DFT results

When a neutral Ge antisite on the Sn site in SnGeSe₃ (No. 14) (calculated in a cell of 40 atoms) is calculated with HSE, the computed largest gap near EF is 1.527 eV and the computed electronic gap between occupied and empty levels is 1.527 eV.